[DFT-r2SCAN] intermetallic Ta₆Nb₆PdPt₃ (space group R3, No. 146): density = 14.03 g cm⁻³, mean nearest-neighbour (NN) spacing = 2.650 Å, lattice parameter along the a axis = 7.307 Å, cell length c = 17.93 Å, mean bond length at the Pt site for 12-fold coordination = 2.889 Å, mean bond length at the Pd site for 12-fold coordination = 2.897 Å
[DFT-r2SCAN] intermetallic Ta₃V₃FeIr (space group R3, No. 146): density = 13.26 g cm⁻³, mean nearest-neighbour (NN) spacing = 2.499 Å, lattice parameter along the a axis = 6.930 Å, cell length c = 8.528 Å, mean bond length at the V site for 14-fold coordination = 2.848 Å, mean bond length at the Ta site for 14-fold coordination = 2.856 Å